Formula; Symmetry; Case; Method; Result
RbNbTeO6; #46; -; r2SCAN; volume 15 Å³ per atom
ScNi4Ge; #65; -; r2SCAN; "density 7.53 g/cm³; energy above competing phases 7 meV/atom; cohesive energy 4.87 eV/atom; states at Fermi level 0.67 per eV per atom"
Ba2SrMgTa2O9; #164; (01-12) surface; r2SCAN; ionization energy 5.6 eV
Li3BiMg2O6; #70; -; r²SCAN+rVV10; magnetic moment 0.0 μB per atom
KNaBi2Te4; #166; -; r²SCAN+rVV10; "shear modulus 18 GPa; Young's modulus 46 GPa"
CsEuF4; #62; -; r2SCAN; "density 5.95 g/cm³; energy above competing phases 10 meV/atom; cohesive energy 4.71 eV/atom"
RbLi2Te; #160; -; r²SCAN+rVV10; "mean surface energy of the equilibrium shape 0.26 J/m²; share of the equilibrium shape on its main form of face 36 %; flatness of the equilibrium shape 1.29; elongation of the equilibrium shape 1; sphericity of the equilibrium shape 0.94; formation energy of a 5 nm particle -0.705 eV per atom"
CsBeSiH5; #12; -; G0W0@r²SCAN (with r²SCAN's spin-orbit coupling added); "calculated least direct gap by G0W0 with spin-orbit coupling 5.98 eV; calculated excess of the least direct gap over the band gap by G0W0 with spin-orbit coupling 0.05 eV"
Cd14SiTe16; #121; (110) surface; r²SCAN+rVV10; surface energy 0.4 J/m²
CoNiSi2; #11; -; r2SCAN; bulk modulus 191 GPa
CoGa(BO3)2; R-3; -; r2SCAN; calculated band gap 2.2 eV
HgZn8(OH)Se8Cl; #11; -; HSE06+D3; "calculated least direct gap 2.00 eV; calculated band gap with spin-orbit coupling 1.95 eV; density 5.53 g/cm³; energy above competing phases 44 meV/atom"
Nb3Ru; #123; (221) surface; r2SCAN; surface energy 2.4 J/m²
MnRu2Ga3; #123; neutral Mn vacancy (VMn), Mn-rich conditions; r2SCAN; formation energy 0.5 eV
CoCuZnGa; #216; (111) surface; r2SCAN; surface energy 1.6 J/m²
Ni2V8O15; #15; -; r2SCAN; "largest atomic moment 1.51 μB; magnetisation 0.48 T; size of the spin polarisation at Fermi level 100 %; lead of parallel spins over the best other order -43 meV per magnetic atom"